Calculations on Ag3In [P-6m2] with HSE (remark: doubtful) yield a mean Fermi velocity of 13.73 10⁵ m/s.